DFT results

Tl₂HgUBr₆ [P1, #1] by DFT-HSE06 => max abs(m) in U atomic spheres 1.94 Bohr magnetons
Ba₃Tc₂O₉ [R3̄m, #166] by DFT-HSE06 => max abs(m) in Tc atomic spheres 0.47 Bohr magnetons
Na₃NiPd₃O₈ [C2/m, #12] by DFT-HSE06 => max abs(m) in Ni atomic spheres 1.70 Bohr magnetons, max abs(m) in Pd atomic spheres 0.58 Bohr magnetons, max abs(m) in O atomic spheres 0.14 Bohr magnetons
AlVAsO₆ [P4₂nm, #102] by DFT-HSE06 => max abs(m) in V atomic spheres 0.81 Bohr magnetons
Y₃Fe₂Al₃O₁₂ garnet by DFT-HSE06 => max abs(m) in Fe atomic spheres 4.10 Bohr magnetons
MoP2O7 [P21] by DFT-HSE06 => max abs(m) in Mo atomic spheres 1.12 Bohr magnetons
β-triuranium octoxide by DFT-HSE06 => max abs(m) in U atomic spheres 0.88 Bohr magnetons
ZnFe₂F₆ [P4₂/mnm, #136] by DFT-HSE06 => max abs(m) in Fe atomic spheres 3.47 Bohr magnetons
FeBO3 [P21/c] by DFT-HSE06 => max abs(m) in Fe atomic spheres 3.91 Bohr magnetons; vs expt.: FeBO3 (R-3c): ordered moment = 4.7 μB (for Fe, 77 K)
AgNiS₂ [R3̄m, #166] by DFT-HSE06 => max abs(m) in Ni atomic spheres 1.12 Bohr magnetons
KCu₂PdBr₈ [P1̄, #2] by DFT-HSE06 => max abs(m) in Cu atomic spheres 0.50 Bohr magnetons, max abs(m) in Pd atomic spheres 0.42 Bohr magnetons
Sc₂VO₅ [C2, #5] by DFT-HSE06 => max abs(m) in V atomic spheres 1.49 Bohr magnetons
norrishite (KLiMn₂Si₄O₁₂) by DFT-HSE06 => max abs(m) in Mn atomic spheres 3.26 Bohr magnetons
Sr₃Ca₅Mn₈O₂₁ [P1, #1] by DFT-HSE06 => max abs(m) in Mn atomic spheres 3.29 Bohr magnetons, max abs(m) in O atomic spheres 0.13 Bohr magnetons
ferrous pyrophosphate [P2₁/c, #14] by DFT-HSE06 => max abs(m) in Fe atomic spheres 3.44 Bohr magnetons
Fe₂P₅O₁₆ [P2/c, #13] by DFT-HSE06 => max abs(m) in Fe atomic spheres 4.02 Bohr magnetons
Mn₂SnF₆ [P3̄1m, #162] by DFT-HSE06 => max abs(m) in Mn atomic spheres 4.28 Bohr magnetons
FrNiGaF₆ [Imma, #74] by DFT-HSE06 => max abs(m) in Ni atomic spheres 1.76 Bohr magnetons
ZnMnTi(PO₄)₃ [Cc, #9] by DFT-HSE06 => max abs(m) in Mn atomic spheres 3.28 Bohr magnetons
Rb₂PtNpO₆ [I4/mmm, #139] by DFT-HSE06 => max abs(m) in Np atomic spheres 0.87 Bohr magnetons, max abs(m) in Pt atomic spheres 0.74 Bohr magnetons, max abs(m) in O atomic spheres 0.36 Bohr magnetons
LiPb(CO₃)₂ [R3̄, #148] by DFT-HSE06 => max abs(m) in Pb atomic spheres 0.17 Bohr magnetons
NaTlMnBr₆ [P312, #149] by DFT-HSE06 => max abs(m) in Mn atomic spheres 4.54 Bohr magnetons
vanadium dioxide [Pnma, #62] by DFT-HSE06 => max abs(m) in V atomic spheres 0.74 Bohr magnetons
Tl₂MnPdBr₆ [C2/m, #12] by DFT-HSE06 => max abs(m) in Mn atomic spheres 4.48 Bohr magnetons